{"compound": "oxygen interstitial in melt-quenched amorphous InGaZnO4 (270 K/ps)", "system": "at a site where it rests at charge 0 as a peroxide ion, with O bonded to In at 2.18 Å, In at 2.21 Å, and O bonded to In at 2.11 Å", "method": "hybrid DFT (HSE06)", "remark": "a learned potential made the glass; not checked against measurements, and a related check on crystals missed; the RPA puts such levels lower in energy; one site in one model", "transition level (0/2-) below Ec [eV]": 0.88}